DFT results

La,Ta co-doped antipolar orthorhombic Pbca ZrO2 with 6.25% La and 6.25% Ta on the cation sites, on a (001) polar-phase template at -2% epitaxial strain, in its own energetically favored orientation, one Zr28La2Ta2O64 quasirandom configuration / r2SCAN+rVV10 / volume/cation 34.20 Å^3 / average in-plane stress (positive = tensile, negative = compressive) 0.1 GPa
beryllium-doped cubic rocksalt AlN (18.8% of cation sites) with a compensating nitrogen deficiency of 6.25% of the N sites, zero pressure, one Al39Be9N45 SQS / r2SCAN+rVV10 / volume/cation 16.27 Å^3
layered hexagonal (held flat) ZnO with Ge on 2.08% of the cation sites and compensating vacancies on 2.08% of the cation sites, stress-free, one quasi-random Zn46GeO48 cell / r2SCAN+rVV10 / volume/cation 22.38 Å^3 / c-to-a ratio 1.300
Sr,Nb-codoped polar orthorhombic ZrO2 (Pca2₁) with 6.25% Sr and 12.5% Nb on the cation sites, zero pressure, one Zr26Nb4Sr2O64 SQS / r2SCAN+rVV10 / volume/cation 34.31 Å^3 / mean polar shift of the anions from ideal fluorite positions 0.255 angstrom
polar orthorhombic (Pca21) Hf0.5Zr0.5O2 with Y on 12.5% of the cation sites and compensating vacancies on 3.12% of the O sites, clamped to the polar phase's (111) plane at 0% biaxial strain, in its own lowest orientation, one quasi-random Hf14Zr14Y4O62 cell / r2SCAN+rVV10 / volume/cation 34.26 Å^3 / average in-plane stress (positive = tensile, negative = compressive) 0.5 GPa
O-deficient orthorhombic Pca2_1 Hf0.5Zr0.5O2 with uncompensated vacancies on 1.56% of the O sites, (111) thin film, in-plane biaxial strain 0%, one Hf16Zr16O63 quasirandom supercell, homogeneous ferroelectric switching along the polar/spacer layer-exchange path / r2SCAN+rVV10 / saddle-point volume per cation site 33.50 Å^3 / computed bandgap (at the transition state) 1.66 eV
polar orthorhombic (Pca21) ZrO2 with Er on 6.25% of the cation sites and compensating vacancies on 1.56% of the O sites, (111) thin film, in-plane biaxial strain 0%, one Zr30Er2O63 quasirandom supercell, homogeneous ferroelectric switching along the polar/spacer layer-exchange path / r2SCAN+rVV10 (remark: 4f levels left out) / saddle-point volume per cation site 34.18 Å^3 / computed bandgap (at the transition state) 4.03 eV
orthorhombic antipolar ZrO2 (space group No. 61, Pbca) containing praseodymium on 18.8% of its cation sites and charge-balancing oxygen vacancies on 4.69% of its O sites, zero pressure, one Zr26Pr6O61 SQS / r2SCAN+rVV10 / volume/cation 35.35 Å^3
wurtzite AlN with Ca on 8.33% of the cation sites and Zr on 8.33% of the cation sites, (0001) film at -2% biaxial strain, one quasi-random Al40Ca4Zr4N48 cell, lowest unconstrained path found for polarization reversal in 48 formula units / r2SCAN+rVV10 / saddle-point volume per cation site 22.22 Å^3 / (c/a)_TS 1.654 / computed bandgap (at the transition state) 2.89 eV
B1-phase GaN with Li occupying 4.17% and Ti occupying 8.33% of cation sites, zero pressure, one Ga42Ti4Li2N48 SQS / r2SCAN+rVV10 / volume/cation 18.75 Å^3
layered hexagonal (held flat) GaN with Be on 12.5% of the cation sites and Ti on 12.5% of the cation sites, stress-free, one quasi-random Ga36Be6Ti6N48 cell / r2SCAN+rVV10 / volume/cation 21.55 Å^3 / c-to-a ratio 1.433
Be-Hf co-doped h-BN-like GaN (25% Be, 25% Hf of cation sites), constrained to be planar, zero pressure, one Ga24Be12Hf12N48 SQS / r2SCAN+rVV10 / volume/cation 22.30 Å^3 / c-to-a ratio 1.417
(Ba, Ta)-codoped t-HfO2 (P42/nmc) with dopants on 6.25% and 12.5% of cation sites, respectively, zero pressure, one Hf26Ta4Ba2O64 SQS / r2SCAN+rVV10 (remark: the tetragonal cell is distorted, and is tetragonal only on average) / volume/cation 34.17 Å^3
polar orthorhombic (Pca21) ZrO2 with Ce on 12.5% of the cation sites, (111) film at 0% biaxial strain, one quasi-random Zr28Ce4O64 cell, uniform polarization reversal with oxygen crossing the cation planes, through Pbcm / r2SCAN+rVV10 / saddle-point volume per cation site 34.26 Å^3 / computed bandgap (at the transition state) 2.26 eV
polar orthorhombic (Pca21) Hf0.5Zr0.5O2 with Sc on 12.5% of the cation sites and compensating vacancies on 3.12% of the O sites, film orientation (001), biaxial strain +2%, one Hf14Zr14Sc4O62 SQS, switching path: uniform, via tetragonal / r2SCAN+rVV10 (remark: the tetragonal structure is distorted) / saddle-point volume per cation site 34.44 Å^3 / computed bandgap (at the transition state) 4.29 eV
orthorhombic antipolar ZrO2 (space group No. 61, Pbca) containing beryllium on 3.12% of its cation sites and charge-balancing oxygen vacancies on 1.56% of its O sites, on a (111) polar-phase template at 0% epitaxial strain, in its own energetically favored orientation, one Zr31BeO63 quasirandom configuration / r2SCAN+rVV10 / volume/cation 33.87 Å^3 / average in-plane stress (positive = tensile, negative = compressive) 1.8 GPa